First-principles data

Q: What does r2SCAN+D3(BJ) give for monoclinic BiIn<sub>2</sub>SbTe<sub>6</sub> (Pm) (biaxially strained by +3% in the (001) plane)?
A: The strain energy is 12.34 meV/atom and the mean in-plane normal stress in the tension-positive convention is 1.940 GPa.

Task: estimate the rigid-ion Morse (force field) result for t-zirconia (under +3% shear between [100] and [001]) (remark: doubtful).
Answer: strain energy 3.438 meV/atom and shear stress 3.327 GPa

Task: estimate the DFT (PBEsol) result for stannite-type copper zinc germanium sulfide (biaxially strained by -1.5% in the (001) plane).
Answer: strain energy 2.610 meV/atom and mean in-plane normal stress in the tension-positive convention -1.553 GPa

Task: estimate the MACE-MPA-0 (machine-learned potential) result for MgMnNi4Au2N2 (I4/mmm) (-1% biaxial strain in the (100) plane) (remark: not the ground state).
Answer: strain energy 1.954 meV/atom and mean in-plane normal stress in the tension-positive convention -2.646 GPa

Q: What does DFT (PBEsol) give for rhombohedral Cd<sub>4</sub>S<sub>2</sub>SeTe (R3m) (uniaxial [1-100] strain of +0.75%)?
A: The strain energy is 0.198 meV/atom and the applied uniaxial stress (σ > 0 for tension) is 0.321 GPa.

Task: estimate the DFT (r2SCAN) result for HfSeH2 (R3m) (-2.25% biaxial strain in the (0001) plane).
Answer: strain energy 12.02 meV/atom and mean in-plane normal stress in the tension-positive convention -7.462 GPa

Task: estimate the DFT (PBEsol) result for Mg3Nb2O8 (C2/m) (-1.5% uniaxial strain along [001]).
Answer: strain energy 1.166 meV/atom and applied uniaxial stress (σ > 0 for tension) -2.115 GPa

Task: estimate the DFT (r2SCAN) result for zircon-type lutetium orthovanadate (I4<sub>1</sub>/amd) (uniaxial [001] strain of -1.2%).
Answer: strain energy 1.619 meV/atom and applied uniaxial stress (σ > 0 for tension) -3.427 GPa

Q: What does rigid-ion Morse (force field) give for barium nickel oxide (BaNiO2) (#63) ([001], [010] shear strain component = +2.4%) (remark: doubtful: it relaxed to a cell whose proportions differ from the given one's by over 8%)?
A: The strain energy is 0.996 meV/atom and the shear stress is 0.777 GPa.

Task: estimate the DFT (r2SCAN) result for rhombohedral InAlPSb (R3m) (uniaxial strain ∥ [1-100]: +2.4%, transverse dimensions constant).
Answer: strain energy 4.862 meV/atom and applied uniaxial stress (σ > 0 for tension) 2.346 GPa

Task: estimate the rev-vdW-DF2 result for rhombohedral GaBP<sub>2</sub> (R3m) (uniaxial strain ∥ [1-100]: +3%, transverse dimensions constant).
Answer: strain energy 8.560 meV/atom and applied uniaxial stress (σ > 0 for tension) 5.543 GPa

Task: estimate the PET-MAD-S 1.6 (machine-learned potential) result for orthorhombic Ca<sub>2</sub>HgF<sub>6</sub> (Immm) (biaxially strained by +1.2% in the (001) plane).
Answer: strain energy 1.539 meV/atom and mean in-plane normal stress in the tension-positive convention 1.494 GPa

Task: estimate the DFT (r2SCAN) result for trigonal CaZn<sub>2</sub>P<sub>2</sub> (P-3m1) (uniaxial strain ∥ [11-20]: +4.5%, transverse dimensions constant).
Answer: strain energy 17.54 meV/atom and applied uniaxial stress (σ > 0 for tension) 6.224 GPa

Q: What does r2SCAN+D3(BJ)-ATM give for tetragonal AgGaGeSe<sub>4</sub> (I-4) (uniaxial [100] strain of -1.2%)?
A: The strain energy is 0.379 meV/atom and the applied uniaxial stress (σ > 0 for tension) is -0.401 GPa.

Q: What does DFT (r2SCAN) give for InAl3N3P (Pm) (-2.25% biaxial strain in the (001) plane)?
A: The strain energy is 13.60 meV/atom and the mean in-plane normal stress in the tension-positive convention is -7.066 GPa.

Q: What does rVV10 give for rhombohedral Hf<sub>2</sub>TiSe<sub>6</sub> (R-3) (biaxially strained by +1.5% in the (0001) plane)?
A: The strain energy is 4.174 meV/atom and the mean in-plane normal stress in the tension-positive convention is 1.805 GPa.

Task: estimate the DFT (PBEsol) result for zircon-type hafnium silicate (+2% biaxial strain parallel to (100), zero out-of-plane strain).
Answer: strain energy 15.40 meV/atom and mean in-plane normal stress in the tension-positive convention 10.91 GPa

Task: estimate the r2SCAN-L result for trigonal LaHfNbO<sub>6</sub> (P-31c) (biaxially strained by -0.5% in the (0001) plane).
Answer: strain energy 0.782 meV/atom and mean in-plane normal stress in the tension-positive convention -1.446 GPa

Task: estimate the SevenNet-0 (machine-learned potential) result for V<sub>2</sub>CGe MAX phase (under +2.25% shear between [1-100] and [11-20]).
Answer: strain energy 0.686 meV/atom and shear stress 0.820 GPa

Q: What does DFT (LDA) give for monoclinic Si<sub>2</sub>SnGe (Cc) (uniaxial [001] strain of -2%)?
A: The strain energy is 3.829 meV/atom and the applied uniaxial stress (σ > 0 for tension) is -2.662 GPa.

Q: What does r2SCAN+D3(BJ)-ATM give for tetragonal LaBi<sub>2</sub>O<sub>4</sub>Br (P4/mmm) (uniaxial [100] strain of -0.8%)?
A: The strain energy is 0.438 meV/atom and the applied uniaxial stress (σ > 0 for tension) is -0.951 GPa.

Task: estimate the DFT (PBEsol) result for trigonal germanium nitride (Ge<sub>3</sub>N<sub>4</sub>) (P31c) (uniaxial strain ∥ [11-20]: +2.4%, transverse dimensions constant) (remark: doubtful: two programs disagree under PBEsol).
Answer: strain energy 6.578 meV/atom

Q: What does r2SCAN+SOC give for SrBi2S6 (P-31m) (+1% uniaxial strain along [1-100])?
A: The strain energy is 0.267 meV/atom and the applied uniaxial stress (σ > 0 for tension) is 0.287 GPa.

Q: What does DFT (r2SCAN) give for orthorhombic Al<sub>3</sub>NPAs (Imm2) (uniaxial [010] strain of +0.5%)?
A: The strain energy is 0.203 meV/atom and the applied uniaxial stress (σ > 0 for tension) is 0.774 GPa.